r2SCAN+D3(BJ) gives the Y3CuO6 (110) surface (P-1) (5.8 Å thick layer) a conduction band minimum below the vacuum level of 4.57 eV. r2SCAN meta-GGA predicts that a slab cut parallel to the (010) plane of Mg5CdS6 (thickness ≈ 11 Å, indexed as {110} in the underlying cubic cell, Te substituted for the outermost S) has a conduction band minimum below the vacuum level of 3.89 eV. HSE12s gives a cadmium-on-zinc substitution (CdZn) in a sheet of SnZnSSe (1 out of 9) (remark: doubtful) a conduction band minimum below the vacuum level of 3.80 eV. HSE06 hybrid DFT predicts that the CsRbH2Cl4 (100) surface (I422) (14.3 Å thick layer) has a conduction band minimum below the vacuum level of 1.36 eV. r2SCAN meta-GGA gives the Ba2GeNAs (010) surface (P21/m) (6.3 Å thick layer) a conduction band minimum below the vacuum level of 2.47 eV. DFT-LDA gives the (100) surface of Zn5STe4 (Imm2) (8.4 Å film) a conduction band minimum below the vacuum level of 3.63 eV. r2SCAN meta-GGA gives the (010) surface of TlI3 (Pnma) (12.4 Å film) a conduction band minimum below the vacuum level of 4.45 eV. DFT-LDA predicts that an isolated sheet of Ca2SCl2 (R-3m) (1L) has a conduction band minimum below the vacuum level of 3.79 eV.